* 1T-TiSe<sub>2</sub>, shear strain of +3% between the [1-100] and [0001] directions: r2SCAN density of states within about 0.2 eV of the Fermi level 0.233 states/eV per atom, mean Fermi velocity 3.274 10⁵ m/s
* V<sub>3</sub>Ta<sub>5</sub> (P4/mmm, #123): r2SCAN+rVV10+SOC density of states within about 0.2 eV of the Fermi level 1.520 states/eV per atom
* Hf2ZnGa5 (Cmmm): MS1 density of states within about 0.2 eV of the Fermi level 0.420 states/eV per atom
* RuRh<sub>3</sub>Al<sub>4</sub> (Pmmm, #47): HSE06 density of states within about 0.2 eV of the Fermi level 0.136 states/eV per atom, shear modulus (Hill average) 133.2 GPa, Young's modulus (Hill average) 332.9 GPa, Poisson's ratio (Hill average) 0.250, longitudinal speed of sound in a polycrystal 6.964 km/s, transverse speed of sound in a polycrystal 4.021 km/s
* LaRu<sub>2</sub>Al<sub>2</sub>B (P4/mmm, #123): optB88-vdW density of states within about 0.2 eV of the Fermi level 0.365 states/eV per atom
* NbSiBi (P4/nmm): MS1 density of states within about 0.2 eV of the Fermi level 0.261 states/eV per atom
* Rh<sub>2</sub>CuV (Fm-3m, #225), using the Rh<sub>2</sub>CuPb cell parameters: PBEsol+SOC (remark: doubtful: the average over energy may be far from the value at the Fermi level itself, and can even change the other way) density of states within about 0.2 eV of the Fermi level 0.647 states/eV per atom
* ordered W<sub>0.5</sub>Mo<sub>0.5</sub>Ge<sub>2</sub> (C2/m, #12): HSE03 density of states within about 0.2 eV of the Fermi level 0.115 states/eV per atom
* ScTaAl4 (F-43m): SCAN density of states within about 0.2 eV of the Fermi level 0.250 states/eV per atom
* YZnGa (P6<sub>3</sub>mc, #186), at a pressure of 8 GPa: MS2 density of states within about 0.2 eV of the Fermi level 0.169 states/eV per atom
* WRuIrCu (Pmmm, #47): r2SCAN+rVV10 density of states within about 0.2 eV of the Fermi level 0.525 states/eV per atom, mean Fermi velocity 3.758 10⁵ m/s, Drude plasma energy (mean over directions) 4.135 eV, resistivity times mean free path, ρλ (mean over directions) 14.96 10⁻¹⁶ Ω m²
* Au<sub>2</sub>Pd<sub>2</sub>SnSb (I4mm, #107): LDA density of states within about 0.2 eV of the Fermi level 0.468 states/eV per atom
* BaZnIn<sub>3</sub> (I4mm, #107): LDA density of states within about 0.2 eV of the Fermi level 0.352 states/eV per atom
* Ti2WRu (Fm-3m): r2SCAN+rVV10 density of states within about 0.2 eV of the Fermi level 0.918 states/eV per atom, mean Fermi velocity 4.907 10⁵ m/s
* VFeP (P6<sub>3</sub>/mmc, #194): HSE12 density of states within about 0.2 eV of the Fermi level 0.378 states/eV per atom
* VMo<sub>2</sub>W<sub>3</sub> (P4/mmm, #123): HSE06 density of states within about 0.2 eV of the Fermi level 0.365 states/eV per atom, shear modulus (Hill average) 133.2 GPa, Young's modulus (Hill average) 347.5 GPa, elastic constant C11 526.8 GPa, elastic constant C12 185.1 GPa, elastic constant C13 179.7 GPa
* TiAuGa<sub>2</sub> (P4/mmm, #123): HSE06 density of states within about 0.2 eV of the Fermi level 0.371 states/eV per atom, mean Fermi velocity 6.267 10⁵ m/s, shear modulus (Hill average) 50.76 GPa, Young's modulus (Hill average) 134.7 GPa, elastic constant C11 185.2 GPa, elastic constant C12 113.2 GPa
* LaPdGa<sub>2</sub>Al<sub>4</sub> (P4/mmm, #123): mBEEF density of states within about 0.2 eV of the Fermi level 0.234 states/eV per atom
* VW<sub>2</sub>S<sub>4</sub> (C2/m, #12): PBEsol density of states within about 0.2 eV of the Fermi level 0.663 states/eV per atom, spin polarisation near the Fermi level 4.71 %, largest spin moment on one atom 0.211 μB
* Ta3TiW4 (Cmmm): r2SCAN+D3(BJ)-ATM density of states within about 0.2 eV of the Fermi level 0.985 states/eV per atom
* Pd<sub>2</sub>Fe<sub>7</sub> (P-31m, #162), using the Co<sub>2</sub>Fe<sub>7</sub> cell parameters: TM density of states within about 0.2 eV of the Fermi level 1.075 states/eV per atom, spin polarisation near the Fermi level 11.01 %, largest spin moment on one atom 1.946 μB
* CaPdP (P6<sub>3</sub>/mmc, #194): r2SCAN+SOC density of states within about 0.2 eV of the Fermi level 0.572 states/eV per atom
* WCoPt (Imm2, #44): HSE06 density of states within about 0.2 eV of the Fermi level 0.453 states/eV per atom, mean Fermi velocity 6.604 10⁵ m/s, shear modulus (Hill average) 143.2 GPa, Young's modulus (Hill average) 372.2 GPa, Poisson's ratio (Hill average) 0.300, longitudinal speed of sound in a polycrystal 5.282 km/s
* Rh2PtCu3 (Amm2), +2.25% shear strain between [100] and [010]: r2SCAN+SOC density of states within about 0.2 eV of the Fermi level 1.077 states/eV per atom, energy relative to the unstrained cell 2.015 meV/atom, shear stress 2.229 GPa